Formula	Space group	System	Method	Result
CGd₂N₂O₂	P3̄m1	+1.6% biaxial strain parallel to (0001)	DFT (PBEsol)	atomic volume 14.5 Å³ per atom
Ge₄HfV₆Zr	Amm2	-	r2SCAN meta-GGA	unit cell dimension a 5.124 angstrom; cell length b 5.119 angstrom; c-axis lattice parameter 14.06 angstrom; mass density 7.796 g/cm3; average distance from each atom to its closest neighbor 2.591 angstrom; min. V–1NN distance 2.554 angstrom